Simulation summary

At the r2SCAN+U level, K2Mn(SeO4)2·2H2O [P-1] shows an elastic stiffness constant C<sub>11</sub> of 88.8 GPa, an elastic stiffness constant C<sub>12</sub> of 31.1 GPa, an elastic stiffness constant C<sub>13</sub> of 19.9 GPa, an elastic stiffness constant C<sub>22</sub> of 45.4 GPa, an elastic stiffness constant C<sub>23</sub> of 17.3 GPa and an elastic stiffness constant C<sub>33</sub> of 54.4 GPa.

At the r2SCAN+rVV10 level, Ho2CdS4 [Fd-3m] shows an elastic stiffness constant C<sub>11</sub> of 93.5 GPa, an elastic stiffness constant C<sub>12</sub> of 62.0 GPa and an elastic stiffness constant C<sub>44</sub> of 31.6 GPa.

At the r2SCAN level, Ca4Rh [I41/amd] shows an elastic stiffness constant C<sub>11</sub> of 55.3 GPa, an elastic stiffness constant C<sub>12</sub> of 14.4 GPa, an elastic stiffness constant C<sub>13</sub> of 17.4 GPa, an elastic stiffness constant C<sub>33</sub> of 35.3 GPa, an elastic stiffness constant C<sub>44</sub> of 16.7 GPa and an elastic stiffness constant C<sub>66</sub> of 15.4 GPa.

According to r2SCAN, PdFe<sub>4</sub>Hf<sub>5</sub> [P4/mmm, #123] has an elastic stiffness constant C<sub>11</sub> of 257 GPa, an elastic stiffness constant C<sub>12</sub> of 94.9 GPa, an elastic stiffness constant C<sub>13</sub> of 98.8 GPa, an elastic stiffness constant C<sub>33</sub> of 280 GPa, an elastic stiffness constant C<sub>44</sub> of 57.5 GPa and an elastic stiffness constant C<sub>66</sub> of 63.5 GPa.

According to r2SCAN, Pd<sub>21</sub>Ge<sub>8</sub> [I4<sub>1</sub>/a, #88] has an elastic stiffness constant C<sub>11</sub> of 234 GPa, an elastic stiffness constant C<sub>12</sub> of 111 GPa, an elastic stiffness constant C<sub>13</sub> of 154 GPa, an elastic stiffness constant C<sub>33</sub> of 219 GPa, an elastic stiffness constant C<sub>44</sub> of 42.2 GPa and an elastic stiffness constant C<sub>66</sub> of 16.5 GPa.

At the r2SCAN level, MgZr2 [C2/m] shows an elastic stiffness constant C<sub>44</sub> of 35.7 GPa, an elastic stiffness constant C<sub>55</sub> of 40.8 GPa, an elastic stiffness constant C<sub>66</sub> of 39.8 GPa, an elastic stiffness constant C<sub>15</sub> of -8.4 GPa, an elastic stiffness constant C<sub>25</sub> of 9.0 GPa and an elastic stiffness constant C<sub>35</sub> of 4.1 GPa.

At the r2SCAN level, Al<sub>3</sub>Ca<sub>3</sub>N<sub>5</sub> [P-1, #2] shows an elastic stiffness constant C<sub>24</sub> of 3.2 GPa, an elastic stiffness constant C<sub>25</sub> of -6.3 GPa, an elastic stiffness constant C<sub>26</sub> of 27.8 GPa, an elastic stiffness constant C<sub>34</sub> of 10.6 GPa, an elastic stiffness constant C<sub>35</sub> of -38.7 GPa and an elastic stiffness constant C<sub>36</sub> of 3.5 GPa.

According to r2SCAN, InZnYCa [F-43m, #216] has an elastic stiffness constant C<sub>11</sub> of 79.6 GPa, an elastic stiffness constant C<sub>12</sub> of 36.3 GPa and an elastic stiffness constant C<sub>44</sub> of 43.9 GPa.

According to r2SCAN+rVV10, HfP<sub>2</sub>S<sub>8</sub> [P-4n2, #118] has an elastic stiffness constant C<sub>11</sub> of 48.6 GPa, an elastic stiffness constant C<sub>12</sub> of 18.4 GPa, an elastic stiffness constant C<sub>13</sub> of 8.6 GPa, an elastic stiffness constant C<sub>33</sub> of 18.4 GPa, an elastic stiffness constant C<sub>44</sub> of 3.0 GPa and an elastic stiffness constant C<sub>66</sub> of 12.5 GPa.

At the r2SCAN+U level, Sr3CoRuO6 [C2/c] shows an elastic stiffness constant C<sub>46</sub> of -5.1 GPa.

At the r2SCAN level, Cu<sub>17</sub>Ca<sub>7</sub>O<sub>24</sub> [Pm, #6] shows an elastic stiffness constant C<sub>46</sub> of 1.4 GPa.

At the r2SCAN+U level, VAlO<sub>3</sub> [P-1, #2] shows an elastic stiffness constant C<sub>45</sub> of -0.1 GPa, an elastic stiffness constant C<sub>46</sub> of 18.5 GPa and an elastic stiffness constant C<sub>56</sub> of -9.2 GPa.

According to r2SCAN, Sn<sub>2</sub>GaSr [C2/c, #15] (remark: elastically unstable) has an elastic stiffness constant C<sub>46</sub> of 3.5 GPa.

According to r2SCAN, Sr5Al5Sn [P-6m2] has an elastic stiffness constant C<sub>11</sub> of 72.9 GPa, an elastic stiffness constant C<sub>12</sub> of 22.4 GPa, an elastic stiffness constant C<sub>13</sub> of 20.7 GPa, an elastic stiffness constant C<sub>33</sub> of 73.7 GPa and an elastic stiffness constant C<sub>44</sub> of 22.4 GPa.

According to r2SCAN, FeCrV<sub>4</sub> [C2/m, #12] has an elastic stiffness constant C<sub>46</sub> of 0.5 GPa.

According to r2SCAN+rVV10, VTaSe<sub>3</sub> [C2/m, #12] has an elastic stiffness constant C<sub>11</sub> of 44.2 GPa, an elastic stiffness constant C<sub>12</sub> of 10.1 GPa, an elastic stiffness constant C<sub>13</sub> of 8.8 GPa, an elastic stiffness constant C<sub>22</sub> of 195 GPa, an elastic stiffness constant C<sub>23</sub> of 24.5 GPa and an elastic stiffness constant C<sub>33</sub> of 225 GPa.

According to r2SCAN, Ca2GeP2 [Cmc21] (remark: elastically unstable) has an elastic stiffness constant C<sub>11</sub> of 117 GPa, an elastic stiffness constant C<sub>12</sub> of 38.1 GPa, an elastic stiffness constant C<sub>13</sub> of 22.2 GPa, an elastic stiffness constant C<sub>22</sub> of 101 GPa, an elastic stiffness constant C<sub>23</sub> of 30.8 GPa and an elastic stiffness constant C<sub>33</sub> of 99.7 GPa.

According to r2SCAN+U, CaMnF5 [C2/c] has an elastic stiffness constant C<sub>11</sub> of 160 GPa, an elastic stiffness constant C<sub>12</sub> of 22.0 GPa, an elastic stiffness constant C<sub>13</sub> of 55.2 GPa, an elastic stiffness constant C<sub>22</sub> of 133 GPa, an elastic stiffness constant C<sub>23</sub> of 60.7 GPa and an elastic stiffness constant C<sub>33</sub> of 96.8 GPa.

At the r2SCAN level, Ta<sub>4</sub>CSe<sub>5</sub> [C2/m, #12] shows an elastic stiffness constant C<sub>46</sub> of -5.8 GPa.

At the r2SCAN level, Ag<sub>2</sub>SrF<sub>6</sub> [P2<sub>1</sub>/m, #11] shows an elastic stiffness constant C<sub>11</sub> of 72.0 GPa, an elastic stiffness constant C<sub>12</sub> of 32.0 GPa, an elastic stiffness constant C<sub>13</sub> of 25.1 GPa, an elastic stiffness constant C<sub>22</sub> of 79.9 GPa, an elastic stiffness constant C<sub>23</sub> of 26.2 GPa and an elastic stiffness constant C<sub>33</sub> of 71.6 GPa.

At the r2SCAN level, IrCu<sub>2</sub>O<sub>5</sub> [C2/c, #15] shows an elastic stiffness constant C<sub>46</sub> of 14.1 GPa.

According to r2SCAN+U, Fe<sub>2</sub>CuCaBa<sub>2</sub>F<sub>14</sub> [C2/c, #15] has an elastic stiffness constant C<sub>46</sub> of -0.4 GPa.

At the r2SCAN level, Zr<sub>5</sub>HfN<sub>6</sub> [C2/m, #12] shows an elastic stiffness constant C<sub>44</sub> of 190 GPa, an elastic stiffness constant C<sub>55</sub> of 188 GPa, an elastic stiffness constant C<sub>66</sub> of 156 GPa, an elastic stiffness constant C<sub>15</sub> of -44.5 GPa, an elastic stiffness constant C<sub>25</sub> of 44.0 GPa and an elastic stiffness constant C<sub>35</sub> of 0.6 GPa.

At the r2SCAN level, Sn<sub>2</sub>Al<sub>3</sub>Y<sub>3</sub> [Cmcm, #63] shows an elastic stiffness constant C<sub>44</sub> of 37.6 GPa, an elastic stiffness constant C<sub>55</sub> of 61.7 GPa and an elastic stiffness constant C<sub>66</sub> of 45.2 GPa.